DFT results

[r2SCAN] substitutional Cl at the O site in a-InGaZnO with In:Ga:Zn = 1:1:2, O site, original bond lengths In–O 2.04 Å, Zn–O 2.07 Å, Zn–O 2.10 Å, In–O 2.17 Å (remark: a learned potential made the glass; not checked against measurements; one site in one model; includes a lasting rearrangement of the glass): ΔE for filling V_O with ½Cl2 (q = 0 → +1, E_F = E_CBM, negative if favorable) = -2.39 eV, ΔE for filling V_O with ½Cl2 (q = +2 → +1, E_F = E_CBM, negative if favorable) = -3.15 eV
[r2SCAN + T-matrix and Boltzmann transport] C (Fd-3m), interstitial As, charge +2, 1 unpaired electron, no free-carrier scattering, 1e20 defects/cm³ (remark: this method missed its lab check on dopants that give free carriers; leaves out scattering by the defect's spin or reorientation): defect contribution to the mean phonon scattering rate at 4 THz = 4.7 ns⁻¹, defect contribution to the mean phonon scattering rate at 6 THz = 260 ns⁻¹, defect contribution to the mean phonon scattering rate at 8 THz = 480 ns⁻¹, defect contribution to the mean phonon scattering rate at 12 THz = 260 ns⁻¹, defect contribution to the mean phonon scattering rate at 16 THz = 200 ns⁻¹, defect contribution to the mean phonon scattering rate at 24 THz = 160 ns⁻¹
[rev-vdW-DF2] SiH3F_ads → SiH2F_ads + H_ads on silicon-terminated Mo5Si3(110) (remark: not checked against measurements): reaction energy for separately adsorbed reactants and products = -0.70 eV
[optB88-vdW//rev-vdW-DF2] HCOOH(ads) → COOH(ads) + H(ads) on Mo(110) at an O precoverage of 10.7 nm⁻², slab cell with a surface area of 1.12 nm² (remark: the same calculation in rev-vdW-DF2 missed its lab check on clean surfaces' barriers; the layer has a lower arrangement that the search missed; the barrier may be far too high, as the path may not begin at the reactant's lowest pose; counts from the reactant's rearranged layer; the top may be too high, as its layer is in a higher form than the reactant's): transition-state destabilization relative to the clean surface, both energies referenced to the gas (positive = less stable) = 0.90 eV
[transition-state theory on optB88-vdW//r2SCAN+rVV10] amorphous TiO2 film surface with an areal OH density of 4.1/nm², H2 adsorbed on a full inhibitor layer of (dimethylamino)trimethylsilane (bound by SiMe3(NMe2) + H* → SiC3H9* + C2H7N; 3.4 per nm²), in-plane cell area 1.46 nm² (remark: r2SCAN+rVV10 missed its lab check on layers' densities and losses; one patch of a glass that a learned potential made): log10 of the first-order rate constant for molecular desorption in s⁻¹ at 150 °C = 12.9, log10 of the first-order rate constant for molecular desorption in s⁻¹ at 250 °C = 13.0, log10 of the first-order rate constant for molecular desorption in s⁻¹ at 350 °C = 13.0, log10 of the first-order rate constant for molecular desorption in s⁻¹ at 450 °C = 13.1
[ωB97M-V//ωB97X-D3(BJ)] gaseous Rh(CO)3, name: tricarbonylrhodium: Rh 4d weight in the excess-electron MO of the relaxed anion = 80 %, Rh 5s weight in the excess-electron MO of the relaxed anion = 16 %, rms radius of the added electron's orbital at the anion equilibrium geometry = 1.2 Å
[DD-r2SCAN] low quartz (SiO2), interstitial iron, N↑ − N↓ equivalent to 4 μB at q = +2 and 3 μB at q = +1 (remark: such values missed their lab check): photon energy of vertical emission on electron capture at charge +2, if radiative = 3.49 eV, vertical photoionization energy for electron emission from charge state +1 = 5.89 eV, vertical emission energy for radiative hole capture at charge state +1 = 4.69 eV, vertical optical ionization energy, hole to the valence band, initial charge state +2 = 7.10 eV
[DLPNO-CCSD(T)/CBS//B3LYP-D4 plus ωB97M-V/SMD solvation] Si-Si cleavage reaction between F⁻(aq) and the Si(OH)F2-SiH3 cluster model of silicon, with 3 extra explicit water molecules and 1 M etchant, via an associative route (remark: this method missed its lab check): ΔG_RC relative to isolated reactants (T = 25 °C) = 14.5 kJ mol⁻¹, G_rel of the 1st intermediate (adduct, T = 25 °C, referenced to separated reactants) = -5.3 kJ mol⁻¹, G(TS2) − G(separated reactants) for the Si–Si bond-breaking step at 25 °C = 69.9 kJ mol⁻¹, relative free energy of the bond-cleaved second intermediate bearing a new group on its center (25 °C, sum of isolated reactants set to zero) = 48.7 kJ mol⁻¹, Gibbs free energy of TS3 (2 H transfers) relative to the separated reactants at 25 °C = 50.4 kJ mol⁻¹, free energy of the product complex with respect to the isolated reactants at 25 °C = -121.8 kJ mol⁻¹
[ωB97M-V//ωB97X-D3(BJ)] gaseous CH3NHNH (remark: not checked against measurements; the ion is at best metastable): EA_ad = -0.18 eV
[r2SCAN+rVV10] hydroxylated MgO(111), with 13.1 bridging OH per nm², after adsorbing 8.7 HF per nm², 0.92 nm² cell (remark: a rebuilt layer, which a real surface needn't reach; from a provisional projection): average ICOHP of the F-Mg bonds for added F coordinated to 3 Mg = -1.26 eV, mean ICOBI per F–Mg bond, added F with 3 Mg neighbours = 0.10
[r2SCAN on PBEsol geometries] ScAl (Pm-3m), randomly placed Sc atoms on Al sites, 6.1 per 100 lattice sites, or 12% of the Al sites (remark: run without spin, though such a defect may be magnetic): electronic density of states at the Fermi energy, N(E_F) = 0.65 states/(eV atom)
[HSE06] monoclinic Hf0.5Zr0.5O2 (P21/c) alloyed with Sc and Ta at 12.5% and 12.5% of the metal sites, respectively, unstressed, disorder represented by a single Hf12Zr12Sc4Ta4O64 quasirandom cell (remark: not checked against measurements): computed band gap (counting any defect levels) = 5.02 eV
[r2SCAN] amorphous phase of In-Ga-Zn-O with 2:1:1 cation stoichiometry, In atom (bonded to 5 O; to 6 O without the defect; 2.45 Å from the defect) at an O vacancy (charge +2; the missing O was bonded to 2 In and 1 Ga; nearest metals In at 2.3 Å, Ga at 2.4 Å, In at 2.4 Å, In at 2.7 Å and Ga at 3.5 Å) (remark: not checked against measurements; a learned potential made the glass; includes a lasting rearrangement of the glass; without the cell's charged background, about 0.2 eV higher per unit of positive charge; with the core hole its sign may differ): initial-state chemical shift of the In 1s binding energy from its mean in the defect-free film = 0.31 eV, initial-state contribution to the In 1s binding energy shift, referenced to the same atom with no defect present = -0.18 eV
[r2SCAN] WSi2 (tungsten silicide) (I4/mmm) (remark: not checked against measurements): bulk Sharvin conductance per unit area in the [110] direction at room temperature = 0.131 ×10¹⁵ S/m²
[B2GP-PLYP-D3(BJ)//ωB97X-D3(BJ)] e + MoCl5(NCO) → Cl + MoCl4(NCO)+ + 2e (dissociative ionization, gas phase) (remark: not checked against measurements): thermochemical threshold at 0 K = 10.26 eV
[HSE06] LuRuB4 (lutetium ruthenium boride) (Pbam), geometry optimized at the r²SCAN level, axis convention c < a < b: specific Sharvin conductance, (111) plane = 0.202 ×10¹⁵ S/m²
[LAK on r2SCAN geometries] low-density a-InGaZnO4 (ρ = 5.24 g/cm³), O atom (bonded to 1 In, 2 Ga and 1 Zn at 1.89 to 2.42 Å), pristine structure from quench run 2 (remark: such values missed their lab check; a learned potential made the glass): C_Q (e²qQ/h) of ¹⁷O = -2.54 MHz
[LAK on r2SCAN geometries] amorphous In-Ga-Zn oxide (In:Ga:Zn = 3:2:1), O atom (bonded to 2 In and 1 Ga; 2.77 Å from the defect) at interstitial H (charge -1; as H on metal; nearest metals Zn at 1.8 Å, In at 1.9 Å, Ga at 2.9 Å, Zn at 3.1 Å and In at 3.1 Å) (remark: such values missed their lab check; a learned potential made the glass; usually not the lowest form at this charge): C_Q (e²qQ/h) of ¹⁷O = 4.67 MHz
[PBEsol] wurtzite AlN:O with 6.25% anion-site substitution and 2.08% of cation sites vacant for charge compensation, (0001) epilayer, biaxial strain ε_∥ = +1%, cell contents Al47N45O3 (remark: the same calculation in r2SCAN+rVV10 missed its lab check): ε∞ (E ⊥ c) = 4.45, ε_∞ parallel to c = 4.65
[DD-PBE0 on HSE06 geometries] hexagonal GaN, copper replacing gallium, charge +1, spin 3/2, about C3v symmetry, nucleus: Ga with 4 N at 1.94 to 1.95 Å, 5.51 Å from the atom with the most spin, mean of 3 alike (remark: the isotropic part lacks core polarization): isotropic hf interaction constant a of ⁶⁹Ga = -3.24 MHz, anisotropic part (A∥ − a_iso)/2 of the ⁶⁹Ga hyperfine interaction = 0.15 MHz
[r2SCAN+rVV10] one bromine atom on suspended graphene containing a single carbon vacancy (remark: r2SCAN+rVV10 missed the one such barrier measured): E(TS) − E(sheet) − E(free atom) for passage through the sheet = 3.06 eV, energy relative to ½ Br2 (at the transition state for passing through) = 4.22 eV
[r2SCAN+rVV10] Pca2₁ Hf0.75Zr0.25O2 with an uncompensated oxygen-vacancy concentration of 1.56% of the O sublattice, stress-free, one Hf24Zr8O63 SQS, most favourable unconstrained ferroelectric reversal path identified in a cell of 32 f.u. (remark: not checked against measurements; a path that begins at a vacancy wasn't tried): ΔE_sw (switching barrier) = 57.7 meV per formula unit
[r2SCAN] amorphous In-Zn mixed oxide with a molar In-to-Zn ratio of 1:3, Zn atom (bonded to 4 O; 3.90 Å from the defect) (the lower in coupling of 2 such) at an O vacancy holding one H (charge -1; as H on metal; the missing O was bonded to 1 In and 3 Zn; nearest metals Zn at 1.5 Å, Zn at 2.0 Å, Zn at 2.1 Å, In at 2.1 Å and In at 3.5 Å) (remark: such values missed their lab check; a learned potential made the glass; it may ionize in a larger cell; metals trap two of the electrons, and in HSE06 such forms are almost never as stable as charge +1; the sign means little, as η is near 1): C_Q(⁶⁷Zn) = -19.0 MHz, EFG asymmetry parameter η = 0.90
[ωB97M-V//r2SCAN+rVV10] α-Al2O3(0001), hydroxylated, 15.3 bridging OH groups/nm², reaction OH* + aniline → NHPh* + H2O (surface group's replacement), in-plane supercell area 1.37 nm² (remark: not checked against measurements; a higher saddle may lie on the way; a lower path may exist; the product isn't quite the equation's): forward reaction barrier from the adsorbed state = 3.00 eV, relative energy of the transition state (zero = separated reactants) = 2.27 eV, reverse barrier from the adsorbed products = 0.84 eV, overall barrier height, largest energy difference between any state and a later, higher one, counting desorption = 3.40 eV
[LAK on r2SCAN geometries] amorphous phase of In-Ga-Zn-O with 5:1:3 cation stoichiometry, O atom (bonded to 4 Zn; 2.81 Å from the defect) at an O vacancy holding one H (charge +1; as H on metal; the missing O was bonded to 2 In and 2 Zn; nearest metals Zn at 1.7 Å, In at 2.5 Å, In at 2.7 Å, Zn at 2.8 Å and Ga at 3.1 Å) (remark: such values missed their lab check; a learned potential made the glass; includes a lasting rearrangement of the glass): C_Q (e²qQ/h) of ¹⁷O = 2.26 MHz
[r2SCAN + spin-orbit coupling] BaSn3 (P63/mmc), r2SCAN structure: (ρ₀λ)_a, constant mean free path = 53.8 ×10⁻¹⁶ Ω m², resistivity–mean free path product for transport along c, constant-λ approximation = 8.68 ×10⁻¹⁶ Ω m², constant-mean-free-path ρλ (harmonic mean over the three principal axes) = 19.7 ×10⁻¹⁶ Ω m²
[scalar-relativistic LDA] free pair of neutral vanadium and gallium atoms, state: lowest found, energy reference: free atoms (remark: not checked against measurements): interaction energy at a separation of 0.6 Å = 636.1 eV, interaction energy at a separation of 0.7 Å = 370.3 eV, interaction energy at a separation of 0.8 Å = 229.2 eV, interaction energy at a separation of 0.9 Å = 145.6 eV, interaction energy at a separation of 1 Å = 91.71 eV, interaction energy at a separation of 1.1 Å = 57.40 eV
[r2SCAN+rVV10 with PBEsol's Born charges and ε∞] CaTiO3 (perovskite, 8 f.u.) with 1 Al-for-Ti and 1 Ta-for-Ti substitutions, lowest arrangement found, stress-free, space group P-1, pseudocubic axes a ≤ b ≤ c, single domain at 0 K and fixed strain (remark: this method missed its lab check; r2SCAN+rVV10 overestimates undoped CaTiO3's permittivity): c-axis relative permittivity between −1 and +1 MV/cm = 118, induced dipole moment per unit volume along c in a 1 MV/cm field = 10.40 μC cm⁻², stored energy density ∫E dP from 0 to 1 MV/cm along c = 4.35 J/cm³
[LDA] (Zn, Ti)-codoped w-AlN with Zn on 16.7% and Ti on 16.7% of cation sites, (0001) film, +3% epitaxial strain, one Al32Zn8Ti8N48 SQS supercell, single-domain state (remark: the same calculation in r2SCAN+rVV10 missed its lab check): effective piezoelectric coefficient d33,f of a clamped film along the film normal = 16.00 pm/V
[PBEsol] the Al-terminated θ-CuAl2(110) / 3.3 N atoms per nm² / Al2-terminated θ-CuAl2(110) junction, listed from the bottom up, close-packed rows parallel (remark: the same calculation in r2SCAN missed its lab check; an idealized interface): interface-stack work of separation, weakest plane = 2.58 J/m²
[HSE06] ordered Sc0.125Al0.875N (Cm), tungsten replacing scandium, ordered phase of the alloy: d_min(W–N), q = 0 = 1.98 Å, distance of the W atom from the lattice site, charge 0 = 0.25 Å, d_min(W–N), q = -1 = 2.03 Å, distance of the W atom from the lattice site, charge -1 = 0.48 Å, d_min(W–N), q = -2 = 2.10 Å, distance of the W atom from the lattice site, charge -2 = 0.33 Å
[ωB97M-V//ωB97X-D3(BJ)] gas-phase dissociation HfCl4(PMe3)⁺ → HfCl3(PMe3) + Cl⁺ (remark: not checked against measurements): dissociation energy D_0 = 9.60 eV